Computed values

AsLaNNi (P4/nmm)
functional: r2SCAN
remark: the magnetic order is undecided
largest local moment: 0.46 μB
saturation magnetic polarisation J_s: 0.08 T
Fermi-level spin polarization magnitude: 38 %
energy gain of the FM state over the most stable alternative spin configuration: 0.0 meV per magnetic atom

CrISe (F4̄3m)
functional: r²SCAN+rVV10
largest local moment: 2.98 μB
saturation magnetic polarisation J_s: 0.43 T
energy gain of the FM state over the most stable alternative spin configuration: 2.9 meV per magnetic atom

AsMgTc (P4/nmm)
functional: r2SCAN
remark: the magnetic order is undecided
largest local moment: 0.20 μB
saturation magnetic polarisation J_s: 0.05 T
Fermi-level spin polarization magnitude: 4 %
energy gain of the FM state over the most stable alternative spin configuration: 0.0 meV per magnetic atom

Co₂Ge₂Sm (I4/mmm)
functional: r2SCAN
remark: 4f moments left out
largest local moment: 1.04 μB
saturation magnetic polarisation J_s: 0.00 T
Fermi-level spin polarization magnitude: 0.0 %
energy gain of the FM state over the most stable alternative spin configuration: -53 meV per magnetic atom

CuHf₂Ti₂ (I4/mmm)
functional: r²SCAN+rVV10
largest local moment: 0.59 μB
saturation magnetic polarisation J_s: 0.00 T
Fermi-level spin polarization magnitude: 0.0 %
energy gain of the FM state over the most stable alternative spin configuration: -3.9 meV per magnetic atom

AlBeCoPd (P4mm)
functional: r2SCAN
largest local moment: 0.84 μB
saturation magnetic polarisation J_s: 0.00 T
Fermi-level spin polarization magnitude: 0.0 %
energy gain of the FM state over the most stable alternative spin configuration: -35.8 meV per magnetic atom

CoF₆Tl₃ (R3̄m)
functional: r²SCAN+U
largest local moment: 3.13 μB
saturation magnetic polarisation J_s: 0.00 T

Mn₂Si₂Tb (I4/mmm)
functional: PBEsol
remark: 4f moments left out
largest local moment: 1.80 μB
saturation magnetic polarisation J_s: 0.00 T
Fermi-level spin polarization magnitude: 0.0 %
energy gain of the FM state over the most stable alternative spin configuration: -9 meV per magnetic atom
measured: ordered moment = 9 μB (for Tb), saturation moment per atom = 1.12 μB (ThCr2Si2 type, powder, 4.2 K, at 20 kOe, Faraday method)

Nb₂Ti (P3̄m1)
functional: r2SCAN
remark: the magnetic order is undecided
largest local moment: 0.78 μB
saturation magnetic polarisation J_s: 0.00 T
Fermi-level spin polarization magnitude: 0.0 %
energy gain of the FM state over the most stable alternative spin configuration: -2 meV per magnetic atom

LiFeSe2 (I-42d)
functional: r²SCAN+rVV10
largest local moment: 3.48 μB
saturation magnetic polarisation J_s: 0.00 T
energy gain of the FM state over the most stable alternative spin configuration: -456 meV per magnetic atom

IrN₂Sr₂ (I4/mmm)
functional: r2SCAN
largest local moment: 0.21 μB
saturation magnetic polarisation J_s: 0.00 T
Fermi-level spin polarization magnitude: 0.0 %
energy gain of the FM state over the most stable alternative spin configuration: -4.9 meV per magnetic atom

PrNi5 (P6/mmm)
functional: r2SCAN
remark: 4f moments left out
largest local moment: 0.50 μB
saturation magnetic polarisation J_s: 0.26 T
Fermi-level spin polarization magnitude: 52 %
energy gain of the FM state over the most stable alternative spin configuration: 27 meV per magnetic atom

F₉Li₁₁O₄V₂ (R3̄m)
functional: r²SCAN+U
remark: the magnetic order is undecided
largest local moment: 1.45 μB
saturation magnetic polarisation J_s: 0.00 T

CsNb₉Se₁₈ (P3̄m1)
functional: r2SCAN
remark: the magnetic order is undecided
largest local moment: 0.28 μB
saturation magnetic polarisation J_s: 0.03 T
Fermi-level spin polarization magnitude: 9 %
energy gain of the FM state over the most stable alternative spin configuration: 0.0 meV per magnetic atom

CrNbP (Pnma)
functional: PBEsol
remark: the magnetic order is undecided
largest local moment: 1.06 μB
saturation magnetic polarisation J_s: 0.36 T
Fermi-level spin polarization magnitude: 30 %
energy gain of the FM state over the most stable alternative spin configuration: 3 meV per magnetic atom

Co₂NiTi (P4/mmm)
functional: r2SCAN
largest local moment: 1.36 μB
saturation magnetic polarisation J_s: 0.46 T
Fermi-level spin polarization magnitude: 88 %

B₂Co₂U (I4/mmm)
functional: r2SCAN
largest local moment: 1.74 μB
saturation magnetic polarisation J_s: 0.00 T
Fermi-level spin polarization magnitude: 0.0 %
energy gain of the FM state over the most stable alternative spin configuration: -78 meV per magnetic atom

HMn₃Ni (P4̄m2)
functional: r2SCAN
largest local moment: 3.23 μB
saturation magnetic polarisation J_s: 0.00 T
Fermi-level spin polarization magnitude: 0.0 %
energy gain of the FM state over the most stable alternative spin configuration: -164 meV per magnetic atom

C15 CaIr2 (Fd-3m)
functional: r2SCAN
largest local moment: 0.24 μB
saturation magnetic polarisation J_s: 0.10 T
Fermi-level spin polarization magnitude: 2 %
energy gain of the FM state over the most stable alternative spin configuration: 5 meV per magnetic atom

GaMnRh₂ (Fm3̄m)
functional: r2SCAN
largest local moment: 3.86 μB
saturation magnetic polarisation J_s: 0.00 T
Fermi-level spin polarization magnitude: 0.0 %
energy gain of the FM state over the most stable alternative spin configuration: -31 meV per magnetic atom

Fe3NiN (Pm-3m)
functional: r2SCAN
largest local moment: 2.57 μB
saturation magnetic polarisation J_s: 1.94 T
Fermi-level spin polarization magnitude: 72 %
energy gain of the FM state over the most stable alternative spin configuration: 102 meV per magnetic atom
measured: saturation moment per atom = 1.44 μB

B₆Rh₄Ru₂Zr₃ (P1)
functional: r2SCAN
remark: the magnetic order is undecided
largest local moment: 0.12 μB
saturation magnetic polarisation J_s: 0.02 T
Fermi-level spin polarization magnitude: 4 %
energy gain of the FM state over the most stable alternative spin configuration: 0.0 meV per magnetic atom

As₂CoTi (P3̄m1)
functional: r2SCAN
largest local moment: 0.77 μB
saturation magnetic polarisation J_s: 0.23 T
Fermi-level spin polarization magnitude: 62 %
energy gain of the FM state over the most stable alternative spin configuration: 17 meV per magnetic atom

Cr₃InSe₆ (R3̄)
functional: r2SCAN
largest local moment: 2.98 μB
saturation magnetic polarisation J_s: 0.47 T
energy gain of the FM state over the most stable alternative spin configuration: 5 meV per magnetic atom